Simulation summary

Crystal & System & Method & Remark & Result \\
\hline
Ge(111), with one H on each top Ge atom & etch step (*Ge)GeH2(OH) + H2O(g) → *GeH + GeH2(OH)2(g) (H2O breaking the last Ge-Ge back bond), 1.25 nm² cell & rev-vdW-DF2//r2SCAN+rVV10 & r2SCAN+rVV10 missed its lab check on barriers & forward barrier from the adsorbed state 1.41 eV; transition-state energy minus the sum of the isolated reactant energies 1.10 eV; Ea,rev (from adsorbed products) 0.95 eV \\
the gas-phase reaction LaCp2(NiPr2) → LaCp2 + NiPr2 & - & a collision-limit estimate on r2SCAN-D4//PBE0-D3(BJ) & not checked against measurements & upper-bound log10 k(p→∞) at 200 °C, with k in s⁻¹ -14.8; upper-bound log10 k(p→∞) at 300 °C, with k in s⁻¹ -8.5; upper-bound log10 k(p→∞) at 400 °C, with k in s⁻¹ -4.1 \\